Crystal	Symmetry	System	Method	Remark	Result
Si	-	interstitial carbon atom, charge -1, spin 1/2, about Cs symmetry, nucleus: Si with 1 C at 1.81 Å and 3 Si at 2.32 to 2.44 Å, 2.71 Å from the atom with the most spin	PBEsol on HSE06 geometries	-	Voronoi atomic spin population ρ 0.019 electrons
zinc-blende SiGe	F-43m	interstitial B, an ordered alloy, charge 0, spin 1/2, about Cs symmetry, nucleus: Ge with 4 Si at 2.41 to 2.47 Å, 3.47 Å from the atom with the most spin	HSE06	this charge is never the stable one	Voronoi atomic spin population ρ 0.026 electrons; atomic s spin population ρs (PAW sphere) 0.006 electrons; l = 1 component of the spin population in the atom's PAW sphere -0.005 electrons; atomic d spin population ρd (PAW sphere) 0.005 electrons
4H-CSi	-	fluorine–fluorine defect pair (F(C)–F(i)), 4H polytype, charge +1, spin 1/2, on the quasi-cubic site of C, about C1 symmetry, nucleus: Si with 1 F at 1.82 Å and 3 C at 1.83 to 1.86 Å, with the most spin	HSE06	probably depends on the cell's size	Voronoi atomic spin population ρ 0.127 electrons; atomic s spin population ρs (PAW sphere) 0.005 electrons; l = 1 component of the spin population in the atom's PAW sphere 0.053 electrons; atomic d spin population ρd (PAW sphere) 0.003 electrons
polar orthorhombic HfO2	Pca2_1, orthorhombic	oxygen self-interstitial, charge +1, spin 1/2, about C1 symmetry, nucleus: Hf with 8 O at 2.04 to 2.30 Å, 2.19 Å from the atom with the most spin	PBEsol on HSE06 geometries	this charge is never the stable one; the electron may be partly the host's own	Voronoi atomic spin population ρ -0.005 electrons
rutile O2Sn	P4_2/mnm, tetragonal	iron at the tin position, charge +1, spin 3/2, about D2h symmetry, nucleus: Sn with 6 O at 2.04 to 2.12 Å, 3.17 Å from the atom with the most spin, mean of 2 alike	r²SCAN on HSE06 geometries	the ground state is unsure	Voronoi atomic spin population ρ 0.007 electrons
AsGa	-	vacancy–hydrogen defect pair (V(As)–H(i)), charge -1, spin 1/2, about C1 symmetry, nucleus: Ga with 4 As at 2.45 to 2.46 Å, 4.14 Å from the atom with the most spin	PBEsol on HSE06 geometries	this charge is never the stable one	Voronoi atomic spin population ρ 0.027 electrons
rutile TiO2	P42/mnm	Cu on Ti's site, charge -1, spin 1, about D2h symmetry, nucleus: Cu with 6 O at 1.99 Å, part of the defect and with the most spin	DD-PBE0 on HSE06 geometries	-	Voronoi atomic spin population ρ 1.017 electrons
β-Si3N4	P63/m	Zr on Si's site, charge -1, spin 1/2, about Cs symmetry, nucleus: Si with 4 N at 1.67 to 1.74 Å, 3.25 Å from the atom with the most spin	r²SCAN on HSE06 geometries	-	Voronoi atomic spin population ρ 0.004 electrons